{"compound": "tetragonal BiUTe", "space_group": "P4/nmm", "method": "r²SCAN", "remark": "doubtful: it includes the strain energy of another functional's geometry", "E_f [eV/atom]": -0.77}
{"compound": "tetragonal HfTiCN", "space_group": "P4/mmm", "method": "PBEsol", "E_f [eV/atom]": -1.49}
{"compound": "monoclinic ordered NbSe0.25S2.75", "space_group": "Pm", "method": "vdW-DF-C09", "remark": "doubtful: it includes the strain energy of another functional's geometry", "E_f [eV/atom]": -1.21}
{"compound": "hexagonal Au3Co2Hf3", "space_group": "P-62m", "method": "r²SCAN", "E_f [eV/atom]": -0.48}
{"compound": "triclinic Nb2Li6O7", "space_group": "P-1", "method": "PBEsol", "E_f [eV/atom]": -2.30}
{"compound": "tetragonal TaTiMg", "space_group": "P4/nmm", "method": "r²SCAN", "E_f [eV/atom]": 0.06}
{"compound": "trigonal VInCsCl6", "space_group": "P312", "method": "MACE-MPA-0 (machine-learned potential)", "remark": "not the ground state", "E_f [eV/atom]": -1.50}
{"compound": "Zr5NbPt2", "space_group": "P-4m2", "method": "PET-OMAD-S (machine-learned potential)", "E_f [eV/atom]": -0.56}
{"compound": "monoclinic ScIBr", "space_group": "P21/m", "system": "free-standing 2D crystal, layer count 1", "method": "r²SCAN", "remark": "doubtful: it includes the strain energy of another functional's geometry", "E_f [eV/atom]": -1.64}
{"compound": "Zr2PtGe2", "space_group": "P4/mbm", "method": "HSE06", "remark": "doubtful: it includes the strain energy of another functional's geometry", "E_f [eV/atom]": -0.98}
{"compound": "rhombohedral RhCo3Y2", "space_group": "R-3m", "method": "LDA", "remark": "not the ground state; doubtful", "E_f [eV/atom]": -0.39}
{"compound": "tetragonal Ti5Te4", "space_group": "I4/m", "method": "LDA", "remark": "doubtful: it includes the strain energy of another functional's geometry", "E_f [eV/atom]": -0.74}
{"compound": "monoclinic Nb2TiSnS8", "space_group": "Cm", "method": "r2SCAN+D3(BJ)", "E_f [eV/atom]": -1.14}
{"compound": "Sc4N2O3", "space_group": "C2/m", "method": "mBEEF", "remark": "doubtful: it includes the strain energy of another functional's geometry", "E_f [eV/atom]": -2.86}
{"compound": "CoPdNi2", "space_group": "R3m", "method": "HSE06", "remark": "doubtful: it includes the strain energy of another functional's geometry", "E_f [eV/atom]": -0.02}
{"compound": "triclinic ordered ZnLuAl0.5Ga0.5SeTe3", "space_group": "P1", "method": "r²SCAN", "E_f [eV/atom]": -0.83}
{"compound": "Sr2MnTeO6", "space_group": "I4/m", "method": "PBEsol", "remark": "not the ground state", "E_f [eV/atom]": -2.08}
{"compound": "tetragonal Ni4Nb2TaHfSi8", "space_group": "I4mm", "method": "PBEsol", "E_f [eV/atom]": -0.65}
{"compound": "Ag2ZnAsSe4", "space_group": "I-4", "method": "HSE06", "remark": "doubtful: it includes the strain energy of another functional's geometry", "E_f [eV/atom]": -0.24}
{"compound": "Hf2ZrTi2S10", "space_group": "C2/m", "system": "sheet, 1 layer", "method": "SevenNet-0+D3(BJ) (machine-learned potential)", "E_f [eV/atom]": -1.44}
{"compound": "rhombohedral NiPt3O8", "space_group": "R-3m", "system": "free-standing 2D crystal, layer count 1", "method": "PBEsol", "remark": "doubtful: it includes the strain energy of another functional's geometry", "E_f [eV/atom]": -0.57}
{"compound": "trigonal VTiS2", "space_group": "P-31m", "method": "r²SCAN", "E_f [eV/atom]": -1.29}
{"compound": "orthorhombic NiPt3Co4", "space_group": "Immm", "method": "PBEsol", "E_f [eV/atom]": -0.07}
{"compound": "TiTe", "space_group": "P4/nmm", "system": "sheet, 1 layer", "method": "r²SCAN", "remark": "doubtful: it includes the strain energy of another functional's geometry", "E_f [eV/atom]": -0.75}